| crystal | theory | volumetric mass density [g/cm3] | decomposition energy (negative if stable) [meV atom⁻¹] | E_coh [eV per atom] | measured |
|---|---|---|---|---|---|
| brannerite CdV₂O₆ | r2SCAN+rVV10 | 4.89 | -25 | 5.49 | density = 4280 kg/m³ |